First-principles data

Compound; Symmetry; System; Functional; Remark; Result
NiPt2; #139; (100) surface, film 4.1 angstroms in thickness; N12; -; magnetic moment per atom 0.61 Bohr magnetons per atom
In3ZnSr; #42; -; GGA-PBEsol; -; bulk elastic modulus 47 GPa
AuAlS2; R-3m; (11-20) surface, 12.3 Å film; WC; doubtful: it includes the strain energy of another functional's geometry; surface energy σ 0.59 J/m^2
Cs2SrZn2Se4; C2/m; (110) surface, 12.2 Å film; WC; -; CBM depth below vacuum 2.50 eV